Simulation summary

* rutile SnO2, -4.5% uniaxial strain along [110], other dimensions held: HSE06 hybrid DFT calculated band gap 3.31 eV; vs measured: SnO2 (P42/mnm): band gap 3.5 eV (n-type electrode)
* GaCdSbSe [R3m, rhombohedral], -2% biaxial strain in the (0001) plane: r2SCAN meta-GGA volume 28.1 Å³/atom
* BaBiAs [P21/m]: SevenNet-0 (machine-learned potential) (remark: doubtful) lowest optical phonon at the zone centre (negative if imaginary) 26.85 cm⁻¹
* Ga2CuCo [I-4m2, tetragonal]: HSE06 hybrid DFT lowest optical phonon at the zone centre (negative if imaginary) 107.6 cm⁻¹
* Rh2BaGeP [Fmm2, orthorhombic]: DFT (PBEsol) density of states within about 0.4 eV of the Fermi level 0.455 states/eV per atom
* CdPt2CaSr [Imm2, orthorhombic]: HISS+SOC density of states within about 0.2 eV of the Fermi level 0.333 states/eV per atom
* KHBr2 [R-3m, rhombohedral], -1.2% uniaxial strain along [1-100]: PET-OMat-S (machine-learned potential) volume 38.0 Å³/atom
* 3R-NbS2 [R3m], +3% shear strain between [11-20] and [0001]: r2SCAN+D3(BJ)-ATM density of states within about 0.2 eV of the Fermi level 0.924 states/eV per atom, mean Fermi velocity 2.170 10⁵ m/s, energy relative to the unstrained cell 0.509 meV/atom, shear stress 0.278 GPa
* ordered Cd0.8Zn0.2S0.2Te0.8 [R3m, rhombohedral]: r2SCAN meta-GGA (remark: without LO-TO splitting) top optical phonon 270 cm-1
* Zn2AgZr3 [P4/mmm, tetragonal], +1.6% biaxial strain in the (001) plane: TM density of states within about 0.2 eV of the Fermi level 0.736 states/eV per atom
* CrNi2 [Cmcm]: RPA@r2SCAN energy of formation -0.01 eV/atom
* La4N2O3 [C2/m, monoclinic]: r2SCAN+D3(BJ)-ATM mean electron mass 1.02 m_e
* Rb3NaH4Po4 [Imm2]: r2SCAN meta-GGA (remark: without LO-TO splitting) top optical phonon 4255 cm-1
* NiPt2Fe [Cmmm, orthorhombic]: r2SCAN meta-GGA density of states within about 0.4 eV of the Fermi level 0.640 states/eV per atom, spin polarisation near the Fermi level -56.21 %, largest spin moment on one atom 3.503 μB
* ZnPt2Cu [I-4m2, tetragonal]: r2SCAN meta-GGA density 15.37 g/cm³, mean distance to the nearest neighbour 2.686 Å, lattice constant a 3.799 Å, lattice constant c 7.772 Å, mean distance from the Cu site to its 12 nearest neighbours 2.707 Å
* GaBAs2 [P3m1, trigonal], -1.2% biaxial strain in the (0001) plane: HSE03 calculated smallest direct gap 0.867 eV
* Y4S5Te [C2/m]: HSE06 hybrid DFT (remark: doubtful) mean electron mass 0.35 m_e
* ordered Mg0.5Cd0.5Se [P-4m2, tetragonal], +1.5% biaxial strain in the (100) plane, other dimensions held: r2SCAN meta-GGA mean distance to the nearest neighbour 2.630 Å, shortest distance from Mg to its first shell of neighbours 2.600 Å, longest distance from Mg to its first shell of neighbours 2.616 Å
* Pt5Ru [Cmmm, orthorhombic]: DFT-LDA volume 14.4 Å³/atom
* V2Ti2CN3 [Imm2, orthorhombic]: OFR2 (remark: doubtful: it includes the strain energy of another functional's geometry) energy of formation -1.42 eV/atom
* HfCuGa [P-6m2], on the lattice of HfAuGa: r2SCAN+SOC (remark: doubtful: it relaxed to a cell whose proportions differ from the given one's by over 8%) density of states within about 0.4 eV of the Fermi level 0.362 states/eV per atom
* MoZrN [P4/nmm, tetragonal]: r2SCAN meta-GGA lowest optical phonon at the zone centre (negative if imaginary) 137.6 cm⁻¹
* InNaTe2 [C2, monoclinic]: DFT-LDA mean electron mass 0.09 m_e
* ZrAlNaO4 [I-4, tetragonal]: HSE06 hybrid DFT energy of formation -2.96 eV/atom